Relaxed structures from a DFT study of Ge on Al's site at the threading screw (c-type) dislocation in AlN (P63mc)

They can include metastable forms and reference structures, such as a clean host or a free molecule. Learned potentials proposed many of the starting structures, and made any amorphous part.

The defect in the dipole's cell (Al335GeN336, charge -1), relaxed in r2SCAN:
672
Lattice="17.0646 -18.8737 2.4891 20.2065 18.8737 -2.4891 0 0 9.9566" pbc="T T T"
N 26.642 11.682 -1.415
N 15.831 14.351 -1.355
N 17.375 11.677 -1.346
N 20.458 11.693 -1.214
N 23.551 11.694 -1.237
N 18.908 14.408 -1.127
N 22.005 14.404 -1.063
Al 14.234 9.887 -1.028
Al 26.671 9.875 -0.867
Al 15.794 12.561 -0.851
Al 15.804 7.222 -0.821
Al 17.352 9.889 -0.772
N 20.449 17.112 -0.825
Al 25.122 7.182 -0.729
Al 20.454 9.889 -0.655
Al 23.562 9.887 -0.686
Al 25.117 12.577 -0.676
Al 18.903 7.191 -0.64
Al 22.013 7.188 -0.607
Al 18.897 12.592 -0.641
Al 22.006 12.586 -0.582
Al 17.332 15.292 -0.561
Al 17.351 4.504 -0.544
Al 23.582 4.488 -0.485
Al 20.459 4.497 -0.445
Al 20.447 15.283 -0.414
Al 18.908 1.81 -0.21
Al 22.023 1.804 -0.19
N 31.253 1.945 -0.109
N 4.914 4.506 -0.114
Al 1.798 0.887 0.068
Al 4.894 0.883 0.08
Al 35.957 0.89 0.096
N 7.979 4.611 0.095
Al 14.123 -0.921 0.21
Al 23.535 -0.88 0.157
Al 7.937 0.925 0.247
Al 32.76 0.973 0.193
N 9.333 2.071 0.171
N 32.84 4.549 0.179
Al 26.601 -0.931 0.35
N 9.596 7.2 0.404
Al 15.771 -3.577 0.505
Al 6.451 3.593 0.476
N 11.151 9.879 0.546
N 11.067 -4.498 0.605
Al 25.086 -3.589 0.558
Al 29.66 -1.178 0.63
N 11.158 4.5 0.59
N 29.794 -4.523 0.656
Al 11.062 1.496 0.673
N 29.679 4.499 0.688
Al 12.667 -3.527 0.831
Al 7.976 6.344 0.808
N 12.708 7.198 0.762
Al 26.605 -6.348 0.903
Al 31.315 3.554 0.859
Al 9.446 3.768 0.882
N 28.181 7.198 0.892
N 14.259 9.889 0.874
Al 28.117 -3.739 0.961
N 31.454 -1.88 1.044
N 12.872 1.959 1.044
N 26.631 9.881 1.033
N 15.81 12.59 1.043
N 7.976 -4.486 1.057
N 14.281 4.551 1.103
N 15.817 7.207 1.08
N 17.362 9.896 1.127
Al 11.13 -6.285 1.183
N 9.557 -1.739 1.223
N 26.586 4.512 1.155
Al 11.117 6.299 1.169
N 25.071 7.199 1.167
N 20.45 9.896 1.246
N 23.538 9.9 1.214
N 25.09 12.598 1.226
Al 9.571 -8.995 1.322
Al 29.746 -6.304 1.259
N 4.9 -4.476 1.341
Al 29.775 6.275 1.278
N 18.901 7.182 1.26
N 21.992 7.186 1.295
Al 12.673 8.993 1.316
N 18.906 12.608 1.259
N 21.997 12.605 1.318
N 17.355 15.318 1.331
N 17.345 4.473 1.356
N 23.533 4.478 1.417
Al 9.563 -3.622 1.514
N 6.427 -1.775 1.524
N 20.44 4.473 1.456
Al 28.221 8.98 1.474
Al 14.229 11.683 1.454
N 20.45 15.307 1.484
Al 8.015 -6.303 1.554
Al 31.306 -3.608 1.579
N 34.402 -1.734 1.57
N 15.768 1.748 1.592
N 25.005 1.767 1.628
N 27.965 1.818 1.606
Al 12.704 3.679 1.563
Al 14.238 6.342 1.579
Al 15.79 9.004 1.617
N 3.348 -1.768 1.655
N 18.875 1.768 1.691
N 21.968 1.769 1.713
Al 28.155 3.657 1.66
Al 26.65 6.308 1.658
Al 25.102 8.987 1.728
Al 17.341 11.69 1.73
Al 26.651 11.651 1.668
Al 15.771 14.389 1.684
Al 17.337 6.296 1.82
Al 18.895 8.989 1.799
Al 22.001 8.99 1.84
Al 23.551 11.686 1.841
Al 6.465 -3.611 1.913
Al 15.774 3.607 1.925
Al 20.447 6.293 1.926
Al 23.554 6.294 1.883
Al 20.444 11.69 1.862
Al 18.879 14.392 1.946
N 17.304 -0.929 2.008
N 20.425 -0.924 2.009
N 1.798 0.928 1.968
N 4.9 0.931 1.986
N 35.952 0.941 1.991
Al 25.104 3.604 2.004
Al 21.996 14.382 2.013
Al 3.353 -3.599 2.065
N 14.098 -0.974 2.13
N 23.533 -0.931 2.065
N 7.943 0.94 2.112
N 32.752 1.016 2.106
Al 18.886 3.601 2.093
Al 21.995 3.601 2.118
N 26.613 -0.958 2.224
Al 7.88 -0.888 2.222
Al 32.776 -0.894 2.17
Al 10.672 -0.724 2.201
Al 29.234 0.571 2.223
Al 14.137 0.947 2.197
Al 20.431 17.076 2.247
N 18.871 -14.371 2.317
N 18.873 -3.609 2.277
N 21.985 -3.613 2.303
Al 4.888 -0.911 2.327
Al 35.945 -0.897 2.335
Al 26.464 0.891 2.35
N 15.752 -14.36 2.398
N 15.754 -3.615 2.401
Al 1.791 -0.906 2.355
Al 17.316 0.911 2.353
Al 20.426 0.912 2.397
Al 23.507 0.915 2.412
N 10.969 0.993 2.431
N 6.471 3.62 2.382
N 17.319 -11.68 2.505
N 20.427 -11.677 2.481
N 18.875 -8.985 2.522
N 17.32 -6.294 2.5
N 20.429 -6.293 2.452
N 25.093 -3.627 2.464
N 23.521 -11.651 2.606
N 15.77 -8.992 2.631
N 21.979 -8.979 2.56
N 23.54 -6.305 2.554
N 14.207 -11.658 2.68
N 25.094 -9.005 2.743
N 14.209 -6.333 2.696
N 12.639 -3.678 2.736
Al 15.744 -1.766 2.741
Al 18.872 -1.779 2.685
Al 21.98 -1.781 2.714
Al 3.348 1.782 2.66
Al 34.386 1.787 2.733
N 9.552 3.694 2.741
N 8.022 6.323 2.708
Al 20.417 -15.295 2.843
N 26.636 -6.345 2.804
N 28.169 -3.738 2.832
N 29.715 -1.129 2.781
Al 6.431 1.784 2.769
N 31.288 3.715 2.759
Al 17.313 -15.29 2.852
N 12.642 -8.984 2.885
Al 20.427 -4.477 2.932
Al 25.075 -1.784 2.852
Al 14.205 -15.28 3.002
Al 18.873 -12.596 3.024
N 11.072 -11.668 2.991
Al 17.329 -4.476 2.979
Al 23.524 -4.486 3.024
Al 9.49 1.847 3.043
Al 4.904 4.483 2.961
Al 15.771 -12.59 3.119
Al 21.966 -12.59 3.077
Al 17.332 -9.896 3.142
Al 20.423 -9.888 3.11
Al 18.88 -7.183 3.079
Al 21.97 -7.179 3.111
N 11.083 -6.297 3.084
N 11.158 6.275 3.07
Al 23.508 -9.877 3.229
N 9.531 -8.983 3.221
Al 15.791 -7.2 3.198
N 29.775 -6.306 3.162
Al 14.243 -4.535 3.184
Al 28.151 -1.902 3.173
Al 7.974 4.519 3.226
Al 32.888 4.544 3.222
N 29.74 6.327 3.178
N 12.708 8.97 3.217
Al 14.23 -9.883 3.321
Al 25.059 -7.21 3.289
Al 26.586 -4.54 3.278
Al 12.728 -1.956 3.323
Al 31.339 1.967 3.289
Al 12.672 -12.57 3.363
N 9.423 -3.723 3.383
N 28.19 8.998 3.374
N 14.257 11.679 3.356
Al 26.629 -9.885 3.479
Al 12.678 -7.199 3.48
N 7.955 -6.327 3.454
N 31.309 -3.568 3.478
N 12.672 3.523 3.461
N 28.08 3.801 3.519
N 14.251 6.272 3.473
Al 9.562 7.187 3.475
N 15.808 8.978 3.516
Al 11.119 -9.895 3.622
Al 28.182 -7.199 3.583
N 26.599 6.349 3.561
N 25.076 9.003 3.629
Al 11.121 9.877 3.627
N 17.368 11.677 3.627
N 26.633 11.674 3.569
N 15.835 14.368 3.57
Al 11.1 -4.512 3.67
Al 29.719 -4.511 3.709
Al 11.073 4.494 3.688
N 17.349 6.269 3.719
N 18.906 8.975 3.699
N 21.996 8.985 3.742
N 23.546 11.702 3.742
Al 9.565 -7.208 3.84
N 6.427 -3.575 3.823
N 10.964 -1.374 3.801
N 29.621 1.365 3.781
N 15.789 3.564 3.816
Al 29.759 4.536 3.755
N 20.445 6.274 3.826
N 23.534 6.28 3.786
N 20.455 11.692 3.763
N 18.909 14.398 3.849
N 25.08 3.577 3.916
Al 12.663 7.188 3.851
N 22.007 14.406 3.915
N 3.338 -3.571 3.964
N 18.888 3.574 3.991
N 21.985 3.574 4.018
Al 28.218 7.203 3.961
Al 14.227 9.885 3.951
Al 31.077 -1.729 4.142
N 7.903 -0.869 4.069
N 32.789 -0.842 4.076
N 14.13 0.868 4.112
Al 26.662 9.877 4.116
Al 15.793 12.576 4.111
N 20.466 17.108 4.148
Al 7.964 -4.595 4.172
Al 9.286 -2.055 4.207
N 4.879 -0.876 4.226
N 35.951 -0.868 4.228
N 26.527 0.841 4.194
N 17.312 0.878 4.246
Al 27.952 2.055 4.201
Al 14.201 4.488 4.157
Al 15.778 7.192 4.156
Al 17.342 9.884 4.203
N 1.791 -0.876 4.254
N 20.427 0.882 4.297
N 23.517 0.882 4.315
Al 12.466 1.768 4.271
Al 26.616 4.607 4.289
Al 18.889 7.189 4.336
Al 25.091 7.223 4.254
Al 20.447 9.889 4.323
Al 23.551 9.899 4.294
Al 18.895 12.584 4.336
Al 25.115 12.583 4.302
Al 4.896 -4.502 4.42
Al 17.318 4.495 4.431
Al 21.998 7.194 4.373
Al 22.003 12.589 4.397
Al 17.342 15.275 4.418
Al 20.439 4.498 4.533
Al 23.55 4.499 4.492
N 15.809 -1.821 4.637
N 18.896 -1.808 4.584
N 22.003 -1.811 4.614
Al 34.335 -1.782 4.601
N 3.384 1.811 4.56
Al 15.712 1.804 4.612
N 34.474 1.848 4.622
Al 20.451 15.281 4.561
N 20.426 -15.261 4.744
Al 3.339 -1.806 4.739
Al 6.428 -1.809 4.659
N 6.519 1.808 4.67
N 17.315 -15.253 4.751
N 20.444 -4.497 4.833
N 25.12 -1.818 4.753
Al 18.866 1.81 4.762
Al 21.98 1.813 4.801
Al 25.082 1.811 4.775
N 14.199 -15.234 4.896
N 18.878 -12.574 4.924
N 17.335 -4.502 4.879
N 23.562 -4.507 4.928
N 9.7 1.854 4.901
N 4.941 4.498 4.864
N 15.765 -12.563 5.019
N 21.985 -12.572 4.978
N 17.331 -9.889 5.042
N 20.435 -9.882 5.011
N 18.886 -7.191 4.979
N 21.993 -7.189 5.012
Al 1.819 0.887 5.046
N 23.538 -9.88 5.128
N 15.791 -7.219 5.097
N 14.269 -4.608 5.08
N 28.206 -1.928 5.065
Al 17.352 -0.879 5.08
Al 20.446 -0.88 5.087
Al 23.549 -0.874 5.142
Al 4.933 0.88 5.069
Al 35.996 0.894 5.062
N 31.592 2.124 5.111
N 8.059 4.512 5.117
N 32.925 4.644 5.116
Al 17.306 -17.086 5.151
N 14.214 -9.865 5.22
N 25.098 -7.213 5.189
N 26.657 -4.554 5.196
N 12.915 -2.07 5.156
Al 14.309 -0.925 5.236
Al 8.128 0.92 5.176
Al 32.958 0.957 5.208
N 12.656 -12.518 5.253
Al 26.687 -0.872 5.291
Al 18.87 -14.394 5.395
N 26.663 -9.894 5.378
N 12.651 -7.196 5.382
Al 18.892 -3.575 5.356
Al 21.991 -3.575 5.381
N 9.61 7.19 5.373
Al 15.768 -14.388 5.477
N 11.093 -9.873 5.522
N 28.224 -7.213 5.486
Al 20.434 -6.275 5.531
Al 15.795 -3.592 5.467
Al 6.476 3.577 5.471
N 11.154 9.879 5.525
Al 17.331 -11.694 5.583
Al 20.424 -11.689 5.56
Al 18.883 -8.984 5.6
Al 21.973 -8.978 5.641
Al 17.342 -6.283 5.575
Al 23.53 -6.282 5.637
N 11.089 -4.496 5.57
N 29.762 -4.513 5.629
Al 25.073 -3.564 5.553
Al 29.881 1.486 5.61
N 11.18 4.498 5.582
N 29.749 4.528 5.643
Al 23.51 -11.676 5.694
Al 15.797 -8.998 5.712
N 9.537 -7.193 5.741
Al 11.184 -1.5 5.653
N 12.705 7.188 5.748
Al 14.235 -11.668 5.754
Al 25.073 -8.999 5.822
Al 14.269 -6.345 5.789
Al 9.58 3.524 5.804
Al 8.017 6.289 5.779
N 14.258 9.881 5.849
Al 26.624 -6.335 5.886
Al 12.8 -3.768 5.866
Ge 28.157 -3.57 5.881
Al 31.453 3.782 5.889
N 28.189 7.211 5.863
Al 12.679 -8.99 5.963
N 9.374 -1.958 6.019
N 28.063 1.948 6.038
N 14.27 4.485 6.039
N 26.643 9.902 6.015
N 15.847 12.538 6.012
Al 11.126 -11.671 6.075
Al 11.129 -6.299 6.148
N 7.965 -4.548 6.077
N 31.337 -1.786 6.112
N 15.811 7.187 6.052
N 17.37 9.873 6.102
N 12.687 1.739 6.207
N 26.617 4.549 6.185
Al 11.115 6.281 6.159
N 18.906 7.176 6.237
N 25.082 7.21 6.155
N 20.456 9.891 6.225
N 23.544 9.905 6.195
N 18.918 12.596 6.238
N 25.103 12.609 6.202
Al 9.573 -8.991 6.298
Al 29.727 -6.308 6.257
N 4.899 -4.468 6.32
N 17.348 4.476 6.334
Al 29.782 6.294 6.26
N 21.999 7.183 6.274
Al 12.676 8.985 6.296
N 22.007 12.605 6.297
N 17.387 15.298 6.327
N 20.452 4.471 6.434
N 23.551 4.469 6.393
Al 14.24 11.674 6.429
Al 9.542 -3.679 6.539
Al 31.338 -3.599 6.507
N 34.449 -1.772 6.507
N 15.821 1.776 6.516
Al 12.684 3.618 6.495
Al 14.233 6.299 6.533
Al 28.229 8.992 6.453
N 20.471 15.305 6.461
Al 8.009 -6.34 6.556
N 3.365 -1.764 6.64
N 6.476 -1.745 6.556
Al 28.207 3.64 6.629
Al 15.789 8.989 6.59
Al 26.675 11.684 6.646
N 25.153 1.748 6.671
N 18.902 1.771 6.663
N 22.013 1.768 6.7
Al 26.667 6.333 6.667
Al 25.111 9.001 6.712
Al 17.363 11.657 6.711
Al 15.851 14.291 6.702
Al 17.34 6.296 6.798
Al 18.903 8.98 6.778
Al 22.008 8.988 6.82
Al 20.457 11.684 6.842
Al 23.564 11.691 6.819
Al 6.472 -3.604 6.892
N 1.829 0.928 6.946
Al 15.783 3.611 6.902
Al 20.454 6.29 6.905
Al 23.564 6.291 6.862
Al 18.91 14.379 6.929
N 17.341 -17.053 7.048
Al 3.358 -3.596 7.047
N 17.35 -0.927 6.986
N 20.454 -0.922 6.987
N 23.573 -0.929 7.036
N 4.946 0.932 6.965
N 36.008 0.94 6.966
Al 25.134 3.605 6.994
Al 22.014 14.383 6.992
N 14.304 -0.939 7.101
Al 30.176 -0.823 7.074
N 8.153 0.977 7.097
N 32.991 0.958 7.067
Al 18.897 3.603 7.068
Al 22.013 3.6 7.103
Al 8.107 -0.946 7.165
N 26.765 -0.942 7.205
Al 32.974 -0.866 7.178
Al 11.581 0.716 7.185
Al 14.37 0.887 7.212
Al 20.464 17.074 7.229
N 18.887 -14.371 7.295
N 18.889 -3.608 7.257
N 22 -3.609 7.28
Al 1.81 -0.905 7.333
Al 4.926 -0.908 7.309
Al 35.98 -0.9 7.305
Al 17.361 0.914 7.328
N 30.058 0.883 7.282
Al 26.855 0.998 7.316
N 15.778 -14.352 7.377
N 20.438 -6.294 7.431
N 15.778 -3.617 7.373
N 25.113 -3.612 7.443
N 11.276 -0.999 7.414
Al 20.46 0.913 7.375
Al 23.592 0.916 7.386
N 6.494 3.617 7.366
N 17.33 -11.675 7.483
N 20.44 -11.681 7.461
N 18.883 -8.986 7.501
N 21.99 -8.986 7.54
N 17.331 -6.296 7.476
N 23.55 -6.3 7.535
N 23.547 -11.681 7.59
N 15.78 -8.981 7.611
Al 3.377 1.783 7.635
N 14.231 -11.627 7.654
N 25.101 -9.01 7.718
N 14.226 -6.319 7.69
N 12.696 -3.692 7.726
Al 18.901 -1.777 7.667
Al 22.01 -1.775 7.691
Al 6.504 1.766 7.704
N 9.609 3.678 7.709
N 31.338 3.703 7.736
N 8.036 6.333 7.671
Al 17.33 -15.289 7.831
Al 20.434 -15.296 7.821
N 26.647 -6.35 7.77
N 28.173 -3.703 7.759
Al 15.817 -1.782 7.762
Al 25.139 -1.746 7.801
Al 34.468 1.797 7.751
N 12.648 -8.971 7.864
Al 20.44 -4.476 7.911
Al 4.916 4.476 7.943
Al 14.232 -15.268 7.968
Al 18.882 -12.595 8.003
N 11.09 -11.649 7.978
N 11.088 -6.271 8.049
Al 17.343 -4.48 7.955
Al 23.537 -4.475 8.008
Al 12.756 -1.849 8.032
Al 31.391 1.84 8.004
Al 15.783 -12.581 8.094
Al 21.979 -12.599 8.059
Al 17.338 -9.892 8.122
Al 20.43 -9.891 8.089
Al 18.887 -7.183 8.058
Al 21.979 -7.182 8.09
N 11.162 6.296 8.061
Al 23.521 -9.895 8.206
N 9.538 -8.963 8.2
Al 15.802 -7.194 8.186
N 29.773 -6.297 8.15
Al 14.272 -4.519 8.212
Al 8.003 4.532 8.155
Al 32.901 4.52 8.244
N 29.735 6.265 8.16
N 12.713 8.981 8.195
Al 14.241 -9.864 8.302
Al 25.066 -7.214 8.268
Al 26.585 -4.554 8.263
Al 28.129 -1.944 8.349
Al 9.52 1.954 8.295
N 14.271 11.667 8.328
Al 12.711 -12.517 8.352
N 31.466 -3.743 8.381
N 9.574 -3.522 8.437
N 12.825 3.724 8.365
N 14.292 6.327 8.434
N 28.194 8.977 8.353
Al 26.633 -9.895 8.456
Al 12.682 -7.187 8.454
N 7.996 -6.269 8.451
N 28.201 3.461 8.529
Al 9.565 7.191 8.458
N 15.822 8.993 8.491
Al 11.124 -9.878 8.605
Al 28.186 -7.199 8.575
Al 11.146 4.508 8.648
N 26.646 6.267 8.559
N 25.094 8.98 8.608
Al 11.122 9.878 8.604
Al 11.171 -4.495 8.668
Al 29.795 -4.493 8.722
N 29.887 -1.501 8.669
Al 29.783 4.437 8.742
N 17.364 6.278 8.701
N 18.914 8.976 8.679
N 22.003 8.981 8.72
Al 9.582 -7.188 8.831
N 6.458 -3.56 8.784
N 11.286 1.374 8.78
N 15.822 3.577 8.812
N 20.457 6.272 8.805
N 23.549 6.267 8.76
Al 12.681 7.203 8.818
N 3.359 -3.569 8.945
N 25.102 3.552 8.884
N 32.954 -0.87 9.027
N 18.911 3.574 8.968
N 22.007 3.571 9.001
Al 28.234 7.174 8.951
Al 8.044 -4.488 9.131
N 8.115 -0.864 9.081
N 14.348 0.87 9.058
Al 31.551 -2.043 9.19
Al 9.77 -1.77 9.244
N 1.819 -0.876 9.232
N 4.934 -0.875 9.202
N 35.997 -0.869 9.205
N 17.371 0.879 9.226
Al 12.963 2.055 9.19
Al 26.719 4.45 9.225
Al 14.283 4.594 9.156
N 26.752 0.82 9.255
N 20.459 0.88 9.273
N 23.572 0.868 9.276
Al 4.928 -4.491 9.395
N 3.354 1.813 9.534
Al 6.531 -1.802 9.576
N 18.872 -1.806 9.568
N 21.988 -1.811 9.591
Al 34.43 -1.791 9.629
N 6.44 1.824 9.6
N 17.33 -15.252 9.732
N 20.44 -15.26 9.721
Al 3.376 -1.804 9.71
N 15.734 -1.805 9.664
N 25.078 -1.831 9.698
Al 15.82 1.811 9.653
Al 25.177 1.788 9.686
N 34.394 1.827 9.653
N 20.433 -4.495 9.811
Al 28.472 1.458 9.757
N 14.221 -15.235 9.873
N 18.881 -12.571 9.903
N 17.311 -4.494 9.857
N 23.547 -4.51 9.907
N 12.553 -1.853 9.89
N 15.769 -12.557 9.995
N 21.989 -12.577 9.958
N 17.324 -9.879 10.022
N 20.432 -9.882 9.989
N 18.876 -7.186 9.959
N 21.985 -7.19 9.989
Al 17.338 -17.086 10.132
N 23.534 -9.885 10.103
N 15.766 -7.19 10.082
N 26.62 -4.614 10.149
N 14.191 -4.511 10.102
Al 17.317 -0.878 10.069
Al 20.434 -0.881 10.064
N 12.666 -12.536 10.248
N 14.209 -9.863 10.201
N 25.084 -7.234 10.164
N 27.986 -2.086 10.182
Al 18.878 -3.574 10.333
Al 18.88 -14.392 10.373
N 26.663 -9.894 10.357
N 12.635 -7.191 10.352
Al 21.984 -3.576 10.359
Al 15.779 -14.381 10.452
Al 20.426 -11.689 10.538
N 11.088 -9.886 10.503
N 28.22 -7.217 10.473
Al 20.428 -6.274 10.509
Al 17.331 -11.687 10.562
Al 18.879 -8.981 10.579
Al 21.972 -8.979 10.616
Al 17.33 -6.275 10.557
Al 23.526 -6.286 10.609
Al 14.237 -11.668 10.741
Al 23.515 -11.679 10.663
Al 15.785 -8.982 10.692
N 9.54 -7.191 10.728
Al 25.068 -9.007 10.799
Al 14.227 -6.293 10.761
Al 12.672 -8.987 10.941
Al 11.117 -11.695 11.05
N 17.311 -17.057 12.033
